DFT results

According to HSE06+D3(BJ), Au2P2SeS3 (Cm) (remark: doubtful: it includes the strain energy of another functional's geometry) has a mixing energy relative to AuPS₂ and AuPSe₂ in the Pm structure of 16.74 meV/atom.